Task: estimate the PET-OMat-S (machine-learned potential) result for HfZr2Ti5N4 (Amm2).
Answer: atomic volume 13.8 Å3/atom

Task: estimate the GGA-PBEsol result for TiCo6Ge6 (P6/mmm).
Answer: atomic volume 12.4 Å3/atom

Q: What does r²SCAN give for a neutral nitrogen-on-carbon antisite (N_C) in Nb5C2N3 (P-6m2) (40-atom cell)?
A: The density of electronic states g(E) within roughly 0.4 eV on either side of the Fermi level is 0.374 states/eV per atom.

Task: estimate the MACE-MPA-0 (machine-learned potential) result for Na4O12I3Br (R3).
Answer: atomic volume 16.5 Å3/atom

Q: What does r²SCAN give for substitutional cadmium on the aluminum site (Cd_Al) in chalcopyrite AgAlS2 (1 in 8)?
A: The total spin moment ms of the cell is 0.948 Bohr magnetons and the largest on-site spin moment is 0.051 Bohr magnetons.

Q: What does GGA-PBEsol give for the (110) facet of Cs2SnBr2I4 (Imm2) (6.6 Å film)?
A: The E_surf is 0.06 J/m2.

Task: estimate the GGA-PBEsol result for the neutral tin self-interstitial (Sn_i) in Sn (P63/mmc) (32-atom cell).
Answer: density of electronic states g(E) within roughly 0.4 eV on either side of the Fermi level 0.214 states/eV per atom

When NbB (Cmcm) is measured, the work function is 3.58 eV (extrapolated to 0 K from linear high-temperature dependence).
Task: estimate the GGA-PBEsol result for the (001) facet of CrB-type NbB (9.5 Å film).
Answer: work function 3.48 eV